Calculated properties

| Formula | Symmetry | Case | Functional | Calculated E_g [eV] |
|---|---|---|---|---|
| Al2 S2 Se1 | C2/m, no. 12 | - | HSE06+D3 | 2.95 |
| Al2 Si1 Te1 | I-42d, no. 122 | (110) slab, film thickness 6.3 Å | hybrid DFT (HSE06) | 0.49 |